r2SCAN+rVV10 gives C$_{22}$H$_{28}$Cd$_3$N$_2$O$_{14}$P$_2$ (space group P$\bar{1}$, no. 2) an energy above the convex hull of 142 meV/atom, a cohesive energy E$_c$ of 4.77 eV/atom and a mass per unit volume of 2.48 g/cm^3.